Q: What does HSE06 give for Pt2YSi2 in P4/nmm, #129 (r2SCAN structure)?
A: The ballistic conductance per area (across the (001) plane) is 0.435 ×10¹⁵ S/m², the ballistic conductance per area (across the (100) plane) is 0.687 ×10¹⁵ S/m², the ballistic conductance per area (across the (110) plane) is 0.675 ×10¹⁵ S/m², the ballistic conductance per area (across the (101) plane) is 0.656 ×10¹⁵ S/m² and the ballistic conductance per area (across the (111) plane) is 0.657 ×10¹⁵ S/m².

Task: estimate the HSE06 result for tetragonal WSi2 (r2SCAN structure).
Answer: ballistic conductance per area (across the (001) plane) 0.119 ×10¹⁵ S/m², ballistic conductance per area (across the (100) plane) 0.120 ×10¹⁵ S/m², ballistic conductance per area (across the (110) plane) 0.124 ×10¹⁵ S/m², ballistic conductance per area (across the (101) plane) 0.134 ×10¹⁵ S/m² and ballistic conductance per area (across the (111) plane) 0.129 ×10¹⁵ S/m²